First-principles data

HfZrTiSnS8, sheet
functional: vdW-DF-C09
remark: doubtful: it includes the strain energy of another functional's geometry
enthalpy of mixing from the two-dimensional end members Hf₂TiSnS₈ and Zr₂TiSnS₈ of the same structure type: -1.074 meV/atom